Calculated properties

CdTl2SiS4 (I-42m, no. 121) by r²SCAN+rVV10 → density 5.84 g/cm³, energy above competing phases 14 meV/atom, cohesive energy 3.60 eV/atom
ordered Ta0.5Nb0.5As (114) surface (Imm2, no. 44) by r²SCAN+rVV10 → surface energy 2.45 J/m2
ordered Mg2.5Zn0.5Sb2 (P3m1, no. 156), temperature: 300 by DFT (r2SCAN) → lattice thermal conductivity along c at 300 K by the Boltzmann equation in r2SCAN 0.83 W/(m K)
Tl3AsS3 (12-32) surface (R3m, no. 160) by r²SCAN+rVV10 → surface energy 0.35 J/m2
V3Si2N6 (R3m, no. 160) by DFT (r2SCAN) (remark: the magnetic order is undecided) → magnetic moment 0.05 μB/atom
r-BS (R-3m) by MPB, on r²SCAN+rVV10 with the gap of HSE06 → least pitch of two waveguides at 1310 nm 1361 nm
perovskite-type RbNbO3 (Amm2) by DD-r²SCANH with spin-orbit coupling → excess of the least direct gap over the band gap by DD-r2SCANH 0.90 eV
NaC6 (Pmmm, no. 47), spin-orbit: if heavy by isotropic Eliashberg theory in r²SCAN → superconducting temperature by isotropic Eliashberg theory 35.6 K
CdTe2 (Pa-3) by DFT (r2SCAN) → density 6.48 g/cm³, energy above competing phases 65 meV/atom, cohesive energy 2.18 eV/atom
RhAgS2 (R-3m, no. 166) by DFT (r2SCAN) → volume 19.3 Å³/atom
Mn12Dy11C18 (I-43m, no. 217) by r²SCAN+DMFT at 600 K with a fixed double counting, paramagnetic, with an assumed rate for phonons → resistivity at 600 K by DMFT 267 μΩ cm, Seebeck coefficient at 600 K by DMFT 1 μV/K
As3Cl7 (P-1, no. 2) by rev-vdW-DF2 → density 2.53 g/cm³, energy above competing phases 77 meV/atom
cinnabar-type HgSe (P3221, no. 154) by r²SCAN+rVV10 → density 8.89 g/cm³, energy above competing phases -157 meV/atom, cohesive energy 1.98 eV/atom [expt.: HgSe (F-43m): cohesive energy 1.82 eV per atom (298 K); HgSe (sphalerite, F-43m): density 8.25 g/cm³]
Ta2CaO6 (P42/mnm, no. 136) by DFT (r2SCAN) → electronic permittivity by r2SCAN 4.68
Be4MgSe5 (Cmc21, no. 36) by hybrid DFT (HSE06) → calculated band gap 4.22 eV
WVLuO6 (Pna21, no. 33), temperature: 300 by Boltzmann equation in r²SCAN+U (remark: without scattering by spins) → mean lattice thermal conductivity in r2SCAN+U at 300 K 6.52 W/(m K), lattice thermal conductivity in its worst direction at 300 K by the Boltzmann equation in r2SCAN+U 5.26 W/(m K), ratio of the best direction's lattice thermal conductivity to the worst's at 300 K by the Boltzmann equation in r2SCAN+U 1.45
Cu3Mn (P63/mmc, no. 194) by DFT (r2SCAN) → mean linear thermal expansion at 300 K in the full quasi-harmonic approximation by r2SCAN 17.7 10⁻⁶/K, share of the positive part of the expansion at 300 K that modes with a negative Grüneisen parameter cancel, by r2SCAN 0.00 %
IrBO3 (P63/m) by hybrid DFT (HSE06) → magnetic moment 0.00 μB/atom
BaNa2O (I4/mmm, no. 139), spin-orbit: if heavy by DFT (r2SCAN) → resistivity at 300 K of a square wire 8 nm wide in r2SCAN, with any correction for spin-orbit coupling 23.2 μΩ cm
Al2GaSc (111) surface (P4/mmm, no. 123) by DFT (r2SCAN) → work function 4.35 eV
WNa3Sb3Te2O18 (P321, no. 150), wavelength: 248, thickness: 2000, diameter: 80, bias: 5, gap: HSE06, bands: semilocal by a photodiode's simulation (drift-diffusion, with HSE06's gap and AMSET on r²SCAN's bands) → photodiode bandwidth 1.45 GHz, quantum efficiency at 248 nm 100 %, bandwidth-efficiency product 1.45 GHz, saturation current density 143.2 A/cm²
As2S3 (P63) by r²SCAN+rVV10 → formation energy -0.15 eV/atom [expt.: As2S3 (orpiment, P21/c): formation enthalpy -83 kJ/mol (single crystal, 298 K)]
Cr4Ti5GeO18 (P1) by r²SCAN+U → shear modulus 105 GPa, Young's modulus 270 GPa
ZrHf2C3 (P-3m1, no. 164) by DFT (r2SCAN) → volume 12.7 Å³/atom